| Compound | Symmetry | System | Functional | Specific surface energy [J/m^2] |
|---|---|---|---|---|
| MgIrSi | Pnma | (201) surface | DFT-r2SCAN | 1.6 |
| AgZn2AlSe4 | I-42m | (110) surface | r2SCAN+rVV10 | 0.6 |
| monoclinic La₄CoCu₃(210) surface | Pm | - | r2SCAN+rVV10 | 1.0 |
| tetragonal Sr₂Nb₅O₉(201) surface | P4/mmm | - | r2SCAN+rVV10 | 1.6 |
| monoclinic Hf₈C₂N₃(310) surface | C2/m | - | DFT-r2SCAN | 2.4 |
| rhombohedral NaOCN (sodium cyanate) | R3m | (11-26) facet | DFT-r2SCAN | 0.4 |
| cubic ScTi₃C₄(211) surface | Pm-3m | - | DFT-r2SCAN | 2.1 |
| cubic Sr₄Hf₃TiO₁₂(100) surface | Im-3m | - | r2SCAN+rVV10 | 1.4 |
| tetragonal NaGaTe₂(301) surface | I4/mcm | - | DFT-r2SCAN | 0.2 |
| monoclinic Tl₂Pb₂Te₃(110) surface | C2/c | - | r2SCAN+rVV10 | 0.3 |
| Mg2Ni3Si | R-3m | (02-21) surface, no spin | DFT-r2SCAN | 1.9 |
| Ba2SnTe3 | C2/c | (010) surface | r2SCAN+rVV10 | 0.4 |
| rhombohedral Re₄As₆Se₃(01-15) surface | R3m | - | r2SCAN+rVV10 | 1.3 |
| Mg2GeN2 | P42/mbc | (110) surface | DFT-r2SCAN | 0.9 |
| Ca5Au4 | P21/c | (110) surface | DFT-r2SCAN | 0.7 |
| YAlSe3 | P21/c | (100) surface | r2SCAN+rVV10 | 0.4 |